pristine (111) facet of bixbyite-phase Y$_2$O$_3$, etch step Cl2(g) → Cl (on 1 O) + Cl (on 3 Y) (Cl2 breaking its Cl-Cl bond), 1.94 nm² cell / rev-vdW-DF2//r2SCAN+rVV10 (remark: not checked against measurements) / ΔE of the same dissociation, separated reactants to lowest-energy product found, bonding not necessarily as in the equation -2.42 eV
bare (0001) surface of hexagonal La$_2$O$_3$, etch step HF(g) → F (on 1 La) + H (on 1 O) (HF splitting its H-F bond, starting over La and O), 1.20 nm² cell / HSE06-D3(BJ)//r2SCAN+rVV10 (remark: not checked against measurements; other bonds change too) / ΔE of the same dissociation, separated reactants to lowest-energy product found, bonding not necessarily as in the equation -1.56 eV
bare monoclinic HfO2(-111), etch step SF6(g) → 3 F (each on 1 Hf) + SF3 (near the surface, with no covalent bond to it), where the SF3 is held as a cation (SF6 breaking its S-F bond), 1.31 nm² cell / RPBE//r2SCAN+rVV10 (remark: not checked against measurements) / ΔE of the same dissociation (separated reactants → most stable product found, not necessarily bonded as written) -0.80 eV
pristine (110) facet of rutile-phase GeO$_2$, etch step *GeCl2 + HCl(g) → *GeCl2-Cl + H (on 1 O) (HCl splitting its H-Cl bond; once the site has reacted with 2 HCl), 1.07 nm² cell / r2SCAN+rVV10 (remark: not checked against measurements; an adsorbed atom ends beneath the surface; other bonds change too; sensitive to the slab's thickness) / ΔE of the same dissociation, separated reactants to lowest-energy product found, bonding not necessarily as in the equation -1.09 eV